Simulation summary

a shorted capacitor of wurtzite AlN (0001) between Ti-ended TiN(111) electrodes (8 cation planes thick, rock-salt TiN strained to fit the film, abrupt single-domain model) was studied in spin-polarized r2SCAN+rVV10 on geometries relaxed without spin (remark: the same calculation in r2SCAN+rVV10 missed its lab check; sensitive to spin; includes any change in the interface's bonding), where its electron barrier change ΔΦn upon polarization switching (away from the electrode minus toward it) equals -0.21 eV.
Within transition-state theory on HSE06-D3(BJ)//r2SCAN+rVV10, the reaction Si3H8 → SiH(SiH3)2* + H* (opening one of the surface's Si-Si bonds) on Si(100)-(2×1), with one H on each dimer atom (1.18 nm² cell, gas at 10 Pa) (remark: r2SCAN+rVV10 missed its lab check on sticking probabilities; with estimated vibrations) is found to have a log10 of the net turnover frequency in s⁻¹ at 150 °C, neglecting competing reactions of -19.6, a log10 of the net turnover frequency in s⁻¹ at 250 °C, neglecting competing reactions of -15.8, a log10 of the net turnover frequency in s⁻¹ at 350 °C, neglecting competing reactions of -13.2 and a log10 of the net turnover frequency in s⁻¹ at 450 °C, neglecting competing reactions of -11.2.
CH3CH2CHCH2(ads) on Ru(10-15) was studied in detailed balance with unit sticking on rev-vdW-DF2 (remark: this method missed its lab check on binding energies), where its log10 of the desorption rate constant in s⁻¹ at 200 °C equals -3.3, its log10 of the desorption rate constant in s⁻¹ at 300 °C equals 0.3 and its log10 of the desorption rate constant in s⁻¹ at 400 °C equals 2.9.
Within HSE06 ΔSCF on r2SCAN geometries, an O atom (neighbours Ga at 1.88 Å (which has 4 O), Ga at 1.90 Å (4 O), Zn at 1.96 Å (4 O); 3.41 Å from the defect) at an O vacancy holding one H (charge +1; as H on metal; the missing O was bonded to 1 In, 1 Ga and 2 Zn; nearest metals Ga at 1.8 Å, Zn at 1.9 Å, In at 2.4 Å, Zn at 2.6 Å and Ga at 3.6 Å) in amorphous oxide with a metal composition of In:Ga:Zn = 1:3:2 (remark: not checked against measurements; a learned potential made the glass; without the cell's charged background, about 0.2 eV higher per unit of positive charge) is found to have a ΔBE(O 1s) relative to the O mean in the defect-free film of -0.58 eV.
Within ωB97M-V/SMD//B3LYP-D4, the aqueous cleavage of the Si-Si bond of SiH(GeH3)2-SiH3 (a cluster model of SiGe) by HF (3 further explicit waters, etchant at 1 mol/L, direct path with no adduct) (remark: this method missed its lab check) is found to have a gas-phase electronic energy component of the Gibbs free energy of activation at 25 °C of 127.7 kJ mol⁻¹, a continuum solvation component of the Gibbs free energy barrier at 25 °C of -48.8 kJ mol⁻¹, a zero-point vibrational energy (ZPVE) contribution to the Gibbs energy of activation at 25 °C of -5.8 kJ mol⁻¹, a thermal enthalpy contribution to ΔG‡ at 25 °C of 4.2 kJ mol⁻¹ and an entropic component of the activation free energy (−TΔS, 25 °C) of 41.8 kJ mol⁻¹.
the gas-phase dissociation MoCl2(PMe3)2 → MoCl(PMe3)2 + Cl was studied in r2SCAN-D4//ωB97X-D3(BJ) (remark: not checked against measurements; a ground state's spin is unsure), where its BDE(0 K) equals 4.59 eV.
cubic RhAl (rhodium aluminide) in Pm-3m was studied in PBEsol on rescaled r2SCAN geometries (remark: not checked against measurements), where its ballistic conductance per cross-sectional area of the bulk crystal for [100] transport at room temperature equals 0.482 ×10¹⁵ S/m².
atomic I adlayer on Al-terminated Ni2Al3(10-11) (cell cross-section 1.21 nm^2) was studied in optB88-vdW//rev-vdW-DF2 (remark: not checked against measurements), where its average formation energy per adsorbate at a coverage of 5.8 nm⁻², relative to gas-phase I2 equals -1.95 eV, its average formation energy per adsorbate at a coverage of 6.6 nm⁻², relative to gas-phase I2 equals -1.81 eV and its average formation energy per adsorbate at a coverage of 7.4 nm⁻², relative to gas-phase I2 equals -1.73 eV.
Within r2SCAN+rVV10//rev-vdW-DF2, the surface reaction Si3H8_ads + F_ads → SiH3SiH2SiH2_ads + HF_ads on Si-terminated C54-TiSi2(111) (remark: the same calculation in rev-vdW-DF2 missed its lab check) is found to have a barrier height from the separately adsorbed reactants of 1.65 eV.
a vacant Ir site at the Si-terminated (011) facet of IrSi (structure type MnP) (without reconstruction, thermodynamically most stable termination) was studied in RPBE + transition-state theory with r2SCAN vibrations (remark: the same calculation in r2SCAN missed its lab check on pure metals' adatoms; the perfect crystal would probably distort at 0 K; a lower path may exist; the crystal distorts easily, so it may depend on the cell; may not be converged with the cell's size), where its base-10 logarithm of the surface mass-transport coefficient δD in cm³ s⁻¹ in the [100] direction at 100 °C, stoichiometric material equals -53.2, its base-10 logarithm of the surface mass-transport coefficient δD in cm³ s⁻¹ in the [100] direction at 300 °C, stoichiometric material equals -37.4 and its base-10 logarithm of the surface mass-transport coefficient δD in cm³ s⁻¹ in the [100] direction at 400 °C, stoichiometric material equals -33.0.
Within PBE0-D3(BJ)//ωB97X-D3(BJ), gaseous Ru(allyl)I (name: (allyl)iodoruthenium) (remark: the singlet is spin-contaminated, so the true gap is probably about twice this) is found to have a triplet-to-singlet electronic energy change of 0.36 eV.
the gas-phase ion-pair formation e⁻ + Al(SH)3 → Al(SH)2⁺ + SH⁻ + e⁻ was studied in B2GP-PLYP-D3(BJ)//ωB97X-D3(BJ) (remark: not checked against measurements), where its thermochemical threshold at 0 K equals 8.84 eV.